Calculations on a surface Zn atom (bonded to 5 O; 1.2 Å below the adsorbate-free surface's top heavy atom; one of 2 alike) beside the adsorbed product of the step OH* + EtSH → SEt* + H2O on hydroxylated wurtzite ZnO(0001) with a bridging OH density of 5.6 × 10¹⁴ cm⁻² (coverage 0.92 per nm²) with r2SCAN ΔSCF on r2SCAN+rVV10 geometries (remark: its lab check passed, but had no case like this; the slab has an unscreened polarization field; the product may have lower forms) yield a final-state contribution to the Zn 2p3/2 core-level shift relative to the substrate peak of 0.34 eV. Calculations on InMe3 adsorbed on Si0.5Ge0.5(100)-(2×1), with one H on each dimer atom (coverage 0.82 per nm², reacted: split into InCH3 (on Ge) and 2 × CH3 (on Si), 2 In-C bonds opened) with rev-vdW-DF2//r2SCAN+rVV10 (remark: not checked against measurements; one random arrangement of the alloy; other products may be lower) yield an energy change on reactive adsorption of the gas-phase molecule (negative if exothermic) of -0.90 eV. Calculations on Ce on Zr's site in monoclinic ZrO2 (space group P21/c) (with the pure elements as reservoirs) with r2SCAN with HSE06 band edges (remark: not checked against measurements) yield a formation energy with the Fermi level at midgap of 0.89 eV and a most stable charge state with the Fermi level at midgap of 0.00 e. Calculations on the band of the antisymmetric C-H stretch of CH3 bonded to N (the higher in wavenumber of 2 such; 2 modes per cell) at the reacting site after the step O-H* + SiMe2(NMe2)2 → O-SiMe2(NMe2)* + HNMe2 on ($\bar{1}$11) facet of monoclinic HfO$_{2}$ hydroxylated to 2.3 terminal and 2.3 bridging OH sites per nm² (1.3 nm² cell) with PBEsol (remark: the product may have lower forms) yield a d$_{avg}$ of the bonds involved in the stretching mode of 1.101 Å. With rev-vdW-DF2, we obtain for Br-doped Al(111) (one substitutional dopant, site 4.7 Å below the surface) (remark: this method missed its lab check on pure metals) a ΔE for host + HBr(g) → host with Br replacing one Al + ½ H$_{2}$(g) + Al(s) of 1.67 eV. Calculations on the gas-phase reaction Pd(dmap)2 → Pd(dmap) + dmap (dmap: 1-dimethylamino-2-propoxo) with a collision-limit estimate on r2SCAN-D4//PBE0-D3(BJ) (remark: not checked against measurements) yield an upper-bound log10 k(p→∞) at 200 °C, with k in s⁻¹ of -20.5, an upper-bound log10 k(p→∞) at 300 °C, with k in s⁻¹ of -13.0 and an upper-bound log10 k(p→∞) at 400 °C, with k in s⁻¹ of -7.7. With r2SCAN-D4//ωB97X-D3(BJ), we obtain for the gas-phase ion-pair formation e⁻ + GeH2I → GeHI⁺ + H⁻ + e⁻ (remark: not checked against measurements) a minimum energy thermochemically required for the reaction at 0 K of 10.17 eV. Calculations on the step in which adsorbed CH$_{3}$C(O)NCH and adsorbed O react to give adsorbed CH$_{3}$C(O)NC and adsorbed OH on Co(0001) with optB88-vdW//rev-vdW-DF2 (remark: the same calculation in rev-vdW-DF2 missed its lab check; a lower path, on which other bonds change too, may exist) yield an E$_{TS}$ − E$_{IS}$, with the reactants adsorbed separately as the initial state of 1.49 eV. Calculations on a 6-atom Rh cluster on Ag(111) (unreacted with the surface) with r2SCAN+rVV10 (remark: this method missed its lab check; the program warned about an electronic state) yield an energy of the heaped or upright form less the flat-lying form of 0.16 eV. With DD-r2SCAN, we obtain for the C interstitial (C$_{\mathrm{i}}$) in beta-silicon nitride (net spin 1 μB at charge +1 and 2 μB at charge 0, in a metastable form at charge +1) (remark: one vibration describes it poorly; such values missed their lab check) an energy of the effective phonon mode at charge +1, 1D configuration coordinate for the +1/0 transition of 99 meV, a Huang–Rhys factor in charge state 0, starting from the geometry of charge state +1 of 36 and an energy of the effective phonon mode at charge 0, 1D configuration coordinate for the +1/0 transition of 76 meV. With r2SCAN with HSE06 band edges, we obtain for the Cr interstitial (Cr$_{\mathrm{i}}$) in zinc-blende ZnSe (space group F$\bar{4}$3m, No. 216) (remark: a lower state may be missing; a further charge may be stable) a max. stable charge state q of 2 e and a lowest stable charge state of 0.00 e. With r2SCAN on HSE06 geometries, we obtain for a Sn–O defect pair (Sn$_{\mathrm{Ga}}$–O$_{\mathrm{i}}$) in monoclinic IGZO (space group P2/m, No. 10) (Ga and Zn ordered in rows, charge 0, spin 1/2, about C1 symmetry) (remark: this charge is never the stable one) a total spin population on the Ga atoms of 0.00 electrons, a total spin population on the In atoms of 0.00 electrons, a total spin population on the O atoms of 1.00 electrons, a total spin population on the Sn atoms of 0.00 electrons and a total spin population on the Zn atoms of 0.00 electrons. With ωB97M-V//ωB97X-D3(BJ), we obtain for the gas-phase dissociation NbF5(CO)⁺ (rearranged) → NbF5 + CO⁺ (remark: not checked against measurements) a dissociation energy (T = 0 K) of 2.67 eV. Calculations on the nickel–lead neutral-atom pair in isolation (lowest electronic state found, relative to the separate atoms) with scalar-relativistic LDA (remark: not checked against measurements) yield a pair potential V(r) at r = 0.35 Å of 8070.8 eV, a pair potential V(r) at r = 0.4 Å of 5522.5 eV, a pair potential V(r) at r = 0.45 Å of 3905.6 eV, a pair potential V(r) at r = 0.5 Å of 2812.9 eV, a pair potential V(r) at r = 0.6 Å of 1487.0 eV and a pair potential V(r) at r = 0.7 Å of 826.3 eV. Calculations on an O atom (bonded to 4 In; 2.68 Å from the defect) at an O vacancy (charge 0; the missing O was bonded to 4 In; nearest metals In at 1.7 Å, In at 2.1 Å, In at 2.2 Å, In at 2.4 Å and Ga at 3.4 Å) in amorphous In-Ga-Zn oxide (In:Ga:Zn = 3:1:2) with r2SCAN (remark: such values missed their lab check; a learned potential made the glass; includes a lasting rearrangement of the glass) yield a ¹⁷O C_Q of -3.26 MHz and an asymmetry parameter η of the electric field gradient tensor of 0.04. Calculations on [Zn(H$_{2}$O)$_{6}$]²⁺ + C$_{2}$H$_{6}$O$_{2}$ = [Zn(C$_{2}$H$_{6}$O$_{2}$)(H$_{2}$O)$_{4}$]²⁺ + 2 H$_{2}$O (aqueous) (ligand, in any protonation state: ethylene glycol) with DLPNO-CCSD(T)/CBS//B3LYP-D4 plus ωB97M-V/SMD solvation with no outer waters (remark: the same calculation in ωB97M-V/SMD missed its lab check; the method's mean absolute error on like measurements is 9.5 log units) yield a log stability constant (log₁₀ K) at 25 °C of 1.0. Calculations on aqueous-phase Si-N cleavage by HF + AcOH in Si(NHSiH$_{3}$)$_{3}$-NH$_{2}$ (SiN cluster model) (3 further explicit waters, etchant at 1 mol/L, its parts already together, associative path) with PBE0-D3(BJ)/SMD//B3LYP-D4 (remark: this method missed its lab check; ωB97M-V's Si-N barriers are far below those from measured etch rates) yield an activation free energy at 25 °C (largest rise from the reactants or any earlier minimum) of 30.3 kJ mol⁻¹ and a log10 of the per-bond transition state theory rate in s⁻¹ at 25 °C with 1 M preformed etchant complex of 7.5. With DD-r2SCAN, we obtain for the N interstitial (N$_{\mathrm{i}}$) in monoclinic gallium oxide (net spin 0 μB at charge +3 and 1 μB at charge +2, in a metastable form at charge +3) (remark: the same atoms are lower as another defect; such values missed their lab check) a reorganization energy in charge state +3, from the optimized geometry of charge state +2 of 1.62 eV, a Huang–Rhys factor in charge state +3, starting from the geometry of charge state +2 of 41, an energy of the effective phonon mode at charge +3, 1D configuration coordinate for the +3/+2 transition of 36 meV, a reorganization energy in charge state +2, from the optimized geometry of charge state +3 of 1.76 eV, a Huang–Rhys factor in charge state +2, starting from the geometry of charge state +3 of 41 and an energy of the effective phonon mode at charge +2, 1D configuration coordinate for the +3/+2 transition of 40 meV. Calculations on the gas-phase dissociation CF3OCHF2⁻ (in loosely held pieces) → CHF2O + CF3⁻ (parent molecule: difluoromethyl trifluoromethyl ether) with ωB97M-V//ωB97X-D3(BJ) (remark: not checked against measurements) yield a dissociation energy (T = 0 K) of 3.07 eV. With r2SCAN+rVV10, we obtain for the reaction [C2H5O]* + Ru(tmm)(CO)3 → [C2H5O]Ru(tmm)(CO)2* + CO (Ru(tmm)(CO)3 = tricarbonyl(trimethylenemethane)ruthenium) at a full inhibitor layer of ethanol (bound by EtOH + OH* → C2H5O* + H2O; 4.1 per nm²), less one molecule per cell, on amorphous TiO$_{2}$ with 4.1×10¹⁴ OH/cm² (1.46 nm² cell) (remark: an unconfirmed saddle; one patch of a glass that a learned potential made) a transition-state Ru–O distance (reacting atoms) of 2.66 Å and a transition-state Ru–C distance (reacting atoms) of 2.77 Å. With rev-vdW-DF2, we obtain for the reaction NH3* + O* → NH2* + OH* on Mo(110) precovered with 10.7 O per nm² (1.12 nm² cell) (remark: this method missed its lab check on clean surfaces' barriers; the layer has a lower arrangement that the search missed; the layer rearranges into a higher form than its reference, and a lower one may exist) an E$_{TS}$ − E$_{IS}$, with the reactants adsorbed separately as the initial state of 1.29 eV, a reverse reaction barrier with respect to separately adsorbed products of 1.07 eV and a ΔΔE_TS (covered − clean, each vs. gas phase) of 0.56 eV. Calculations on Si dangling bond back-bonded to two N and one O near the Si$_{4}$O$_{5}$N$_{2}$/Si(001) interface (4.1 Å into the amorphous Si4O5N2 from interface 1) with r2SCAN (remark: one site in one model; the same calculation in HSE06 missed its lab check) yield an effective correlation energy U_eff at charge state 0 of 1.53 eV. Calculations on Mo replacing Ba (Mo$_{\mathrm{Ba}}$) in tetragonal barium titanate with r2SCAN with HSE06 band edges (remark: the perfect host is probably unstable at 0 K; a further charge may be stable) yield a max. stable charge state q of 4 e and a lowest stable charge state of 1 e. With a mean-field microkinetic model on r2SCAN+rVV10//rev-vdW-DF2 (worse than guessing on published processes), we obtain for thermal ALD of Ru films on a Ru(0001) substrate by alternating pulses of Ru(CH3)Cp(CO)2 and O$_{2}$ (doses: 10 Pa for 2 s then 100 Pa for 10 s, with 5 s purges) (remark: this model missed its lab check; the model has no sink for the precursor's carbon, so any that stays limits growth; self-limited growth) a net Ru growth per cycle at 300 °C of 3.2 atoms/nm² and a net Ru growth per cycle at 400 °C of 3.2 atoms/nm².